Computed values

CsRb3F2Br2 (space group I4/mmm) | LDA | average volume per atom: 31.7 Å³/atom
YScGa2N4 (space group I-4) | SCAN | average volume per atom: 13.7 Å³/atom
Mg2Cd4S5Se (space group P3m1) | PBE | average volume per atom: 25.7 Å³/atom
Mo4SSe7 (space group P3m1) | GFN1-xTB (tight binding) (remark: doubtful: it relaxed to a cell whose proportions differ from the given one's by over 8%) | average volume per atom: 20.0 Å³/atom
WMoO4 (space group P-6m2), under uniaxial strain of -0.5% in the [1-100] direction | LDA | average volume per atom: 10.7 Å³/atom
InGa2AlSe6 (space group Cm) | MACE-MPA-0+D3(BJ) (machine-learned potential) (remark: doubtful: it relaxed to a cell whose proportions differ from the given one's by over 8%) | average volume per atom: 23.5 Å³/atom
Zr5C2N3 (space group R-3m) | vdW-DF-C09 | average volume per atom: 12.3 Å³/atom
ErP2 (space group P6/mmm) | PBEsol | average volume per atom: 17.7 Å³/atom